Computed values

W5NiIr4 (P2_1/m); r²SCAN; mass per unit volume: 19.96 g/cm3; decomposition energy ΔEd (compound minus competing phases): 24 meV per atom; cohesive energy: 7.52 eV per atom; total density of states (TDOS) at EF: 0.55 per eV per atom
Ca12Se3F20 (C2/m); r²SCAN; mass per unit volume: 3.45 g/cm3; decomposition energy ΔEd (compound minus competing phases): 40 meV per atom; cohesive energy: 5.30 eV per atom
LiPdCrO4 (P4_122); r2SCAN+U; mass per unit volume: 5.17 g/cm3; decomposition energy ΔEd (compound minus competing phases): -9 meV per atom
Cs2Rb2KTlCd2Ga2Se8 (P21); r²SCAN; mass per unit volume: 4.65 g/cm3; decomposition energy ΔEd (compound minus competing phases): 7 meV per atom; cohesive energy: 2.98 eV per atom
V6Bi (P4/nmm); r²SCAN; mass per unit volume: 7.49 g/cm3; cohesive energy: 4.30 eV per atom; total density of states (TDOS) at EF: 1.023 per eV per atom
KTaSi2O7 (P4bm); r²SCAN; mass per unit volume: 4.18 g/cm3; decomposition energy ΔEd (compound minus competing phases): -2 meV per atom; cohesive energy: 6.47 eV per atom
Tl2HgS2 (P-1); r2SCAN+rVV10; mass per unit volume: 8.04 g/cm3; cohesive energy: 2.63 eV per atom
Sr4La5C18 (C2/m); r²SCAN; mass per unit volume: 4.38 g/cm3; cohesive energy: 6.30 eV per atom; total density of states (TDOS) at EF: 0.19 per eV per atom